First-principles data

Formula; Symmetry; System; Method; Remark; Result
Ta2Nb2N5; Cm; -; MS1; doubtful: it includes the strain energy of another functional's geometry; ΔH_mix relative to Ta4N5 (I4/m) and Nb4N5 (I4/m) -10.85 meV per atom
ferroelectric LiTaO3; -; substitutional Ru on the Li site, 1 in 8; vdW-DF2; doubtful; "net magnetic moment of the simulation cell (spin only) 0.391 μ_B; largest local magnetic moment (spin contribution) 0.125 μ_B"